Calculated properties

crystal & space group & system & method & energy of adsorption E$_{ad}$ of H bound to an anion [eV] \\
\hline
magnesium orthovanadate (Mg$_3$V$_2$O$_8$) & Cmce & (010) surface plane, on: anion & r²SCAN & -0.37 \\
magnesium chromate (MgCrO$_4$) & Cmcm & (011) surface plane & r²SCAN & -0.60 \\
Li$_3$Cr$_2$(PO$_4$)$_2$F$_2$ & P-1 & (001) surface plane & r²SCAN+U & 0.94 \\
K$_3$V$_3$O$_8$ & P-3m1 & (0001) surface plane & r²SCAN+U & 0.04 \\
Ti2VO5 & C2/c & (10-1) surface & r²SCAN+U & -0.41 \\
CuMnVO$_4$ & Cmcm & (010) surface plane & r²SCAN+U & 0.22 \\
Nd3BiO6 & Ia-3 & (111) surface, on: anion & r²SCAN & 0.05 \\
LaIr$_2$O$_6$ & P-31m & (0001) surface plane & r²SCAN & -1.17 \\
MgVO$_3$ & Cmcm & (111) surface plane & r²SCAN & 0.19 \\
Rb$_2$TiAs$_2$O$_8$ & Pnma & (100) surface plane, on: anion & r²SCAN & 0.21 \\
CaHf$_{15}$O$_{31}$ & P1 & (011) surface plane & r²SCAN & -0.20 \\
foordite (tin niobate) & - & (100) surface plane & r²SCAN & 0.48 \\
zinc chromite (ZnCr$_2$O$_4$) & Fd-3m & (100) surface plane & r²SCAN+U & -0.34 \\
Ba$_4$Mn$_3$TiO$_{12}$ & R-3m & (01-12) surface plane & r²SCAN & -1.26 \\
Ba$_2$Ti$_5$O$_9$ & Pmm2 & (010) surface plane & r²SCAN+U & 0.27 \\
RbGdW$_2$O$_8$ & C2/c & (110) surface plane & r²SCAN+U & 0.25 \\